First-principles data

Q: What does DFT-PBEsol give for ordered Rb0.5Li0.5I in P4/mmm?
A: The bulk modulus is 14 GPa.